Computed values

A surface Al atom (bonded to 3 N, and to N of the adsorbate; 0.1 Å above the adsorbate-free surface's top heavy atom; one of 2 alike) beside intact adsorbed Hf(NMe2)4 on bare, unpassivated (10-10) AlN (at a coverage of 0.59/nm²) was studied in r2SCAN on r2SCAN+rVV10 geometries (remark: partly dissociated, with a bond stretched by over 18%), where its ground-state Bader charge of Al equals 2.40 e, its Bader charge of Al with the core hole (hole charge included) equals 2.67 e and its initial-state ΔBE(Al 2p3/2) range across like atoms (max − min) equals 0.11 eV.
A complex of hydrogen at an interstitial site and an yttrium-on-aluminum substitution in alpha-Al₂O₃ (charge -1, atom: Al with 1 H at 1.59 Å and 6 O at 1.91 to 2.10 Å, 1.6 Å from the defect) was studied in r2SCAN, where its ground-state Bader charge of Al equals 2.50 e and its change in Al Bader charge relative to the perfect crystal equals -0.01 e.
Within r2SCAN, a complex of a lanthanum monovacancy and an aluminum-on-lanthanum substitution in hexagonal La₂O₃ (P-3m1) (charge -3, atom: Al with 4 O at 1.78 to 1.83 Å, part of the defect) is found to have a ground-state Bader charge of Al of 2.45 e.